Simulation summary

Calculations on a Zn atom (neighbours O at 1.91, 1.93, 2.00 and 2.16 Å; H at 1.67 Å; nearest metal Zn at 2.81 Å; 1.67 Å from the defect) at interstitial H (charge 0; as H on metal; nearest metals Zn at 1.7 Å, Zn at 1.7 Å, Ga at 2.8 Å, In at 3.1 Å and In at 3.2 Å) in amorphous InGaZnO4 quenched at 3 K/ps with DFT (r2SCAN) (remark: a learned potential made the glass; the structure isn't a minimum in HSE06; this form is never the stable one in HSE06) yield a N_s↑ − N_s↓ in the atom's PAW sphere of -0.013 electrons, an atomic p spin population (PAW sphere) of 0.001 electrons and a n_d↑ − n_d↓ in the atom's PAW sphere of 0.091 electrons.